compound & symmetry & functional & result \\
\hline
D03 Fe$_3$Co & - & r²SCAN & cobalt site moment 1.95 μB \\
Zr3Co8Ni & R3m & r²SCAN & nickel site moment 0.46 μB \\
monoclinic Li$_3$MnRhO$_6$ & C2 & r²SCAN+U & manganese site moment 2.62 μB; rhodium site moment -0.87 μB \\
orthorhombic Ti$_6$Co$_5$Ga & Immm & r²SCAN & gallium site moment 0.05 μB \\
rhombohedral Cu$_3$RuO$_6$ & R$\bar{3}$ & r²SCAN+U & copper site moment 0.64 μB \\
trigonal CrFe$_2$ & P$\bar{3}$m1 & r²SCAN & chromium site moment -0.75 μB; iron site moment 2.55 μB \\
trigonal K$_3$PbCu$_2$F$_9$ & P$\bar{3}$m1 & r²SCAN & copper site moment 0.75 μB \\
tetragonal Mn$_2$Co$_2$NiRhAl$_2$ & P$\bar{4}$m2 & r²SCAN & manganese site moment 3.33 μB; nickel site moment 0.59 μB; rhodium site moment 0.19 μB; aluminum site moment -0.09 μB \\
KNiNp2S4 & Cmcm & r²SCAN & nickel site moment -0.61 μB; neptunium site moment 3.47 μB \\
tetragonal Cs$_2$EuBr$_2$Cl$_2$ & I4/mmm & r²SCAN+rVV10 & europium site moment 6.83 μB \\
monoclinic Pu$_2$I$_2$Cl$_3$ & C2/m & r²SCAN+rVV10 & plutonium site moment 5.14 μB; iodine site moment -0.04 μB \\
hexagonal ScHf & P$\bar{6}$m2 & r²SCAN & scandium site moment 0.11 μB \\
monoclinic Rb$_2$AgAmBr$_6$ & C2/m & r²SCAN+rVV10 & americium site moment 5.87 μB \\
K₂ReS₄ & P2₁/m & r²SCAN+rVV10 & rhenium site moment 0.45 μB \\
orthorhombic Y$_7$Ni$_2$Se$_2$ & Imm2 & r²SCAN & nickel site moment 0.05 μB \\
tetragonal CoFeRhO$_4$ & P4$_1$22 & r²SCAN+U & cobalt site moment -2.45 μB; iron site moment 3.98 μB \\
Ca3Co4P4 & I-43m & r²SCAN & cobalt site moment 0.56 μB \\
triclinic CuCoV$_2$O$_7$ & P1 & r²SCAN+U & copper site moment -0.65 μB; cobalt site moment 2.54 μB \\
cubic Sc$_{12}$Ni$_6$Al & Im$\bar{3}$ & r²SCAN & scandium site moment 0.06 μB; nickel site moment 0.06 μB \\
V2TeSe3 & P-6m2 & r²SCAN+rVV10 & tellurium site moment -0.08 μB \\
EuSc2Te4 & P2/m & r²SCAN+rVV10 & europium site moment 6.84 μB \\
monoclinic C$_2$H$_8$Cl$_2$CoN$_4$S$_2$ & Cc & r²SCAN+rVV10 & cobalt site moment 2.40 μB \\
orthorhombic V$_2$Fe$_2$Co & Cmc2$_1$ & r²SCAN & cobalt site moment 1.31 μB \\
Sr5Zn2Ga & I4/mcm & r²SCAN & gallium site moment -0.12 μB \\